With DFT (r2SCAN), we obtain for BaGe2I6 [R-3m] an electron effective mass of 0.35 m₀.
With DFT (r2SCAN), we obtain for AgF$_{8}$ScSr$_{2}$ [I4/mmm] an electron effective mass of 0.75 m₀.
With r²SCAN+SOC, we obtain for SSc$_{2}$Se$_{3}$Sn [Cm] an electron effective mass of 0.40 m₀.
With AK13, we obtain for C$_{5}$PbSi$_{4}$ [P3m1] an electron effective mass of 0.47 m₀.
Calculations on IrPTe [P2$_{1}$3] with hybrid DFT (HSE06) yield an electron effective mass of 0.61 m₀.
With DFT (PBEsol), we obtain for Sc2In3YN6 [C2/m] (remark: doubtful) an electron effective mass of 0.65 m₀.
Calculations on HfPRh [F$\bar{4}$3m] with DFT (r2SCAN) yield an electron effective mass of 0.74 m₀.
With TM, we obtain for YRhTe [F-43m] an electron effective mass of 0.26 m₀.
Calculations on Ga$_{5}$In$_{2}$P$_{6}$Sb [R3m] with DFT (r2SCAN) yield an electron effective mass of 0.12 m₀.
With DFT (r2SCAN), we obtain for Ba$_{2}$In$_{2}$O$_{5}$ (barium indate) [C2/m] an electron effective mass of 0.33 m₀.
With DFT (PBEsol), we obtain for SnPtO4 [P2/m] an electron effective mass of 3.36 m₀.
With r²SCAN+D3(BJ), we obtain for B$_{2}$BaMgO$_{6}$Sr [Cm] an electron effective mass of 1.18 m₀.
Calculations on CsF$_{6}$GeLi [P312] with AK13 yield an electron effective mass of 2.04 m₀.
With DFT (r2SCAN), we obtain for Ca2AgInSe4 [I-42m] an electron effective mass of 0.23 m₀.
With DFT (r2SCAN), we obtain for InPO$_{4}$ (indium phosphate) [I$\bar{4}$] an electron effective mass of 0.60 m₀.
With TM, we obtain for INaO$_{6}$Ra$_{2}$ [Fm$\bar{3}$m] an electron effective mass of 0.43 m₀.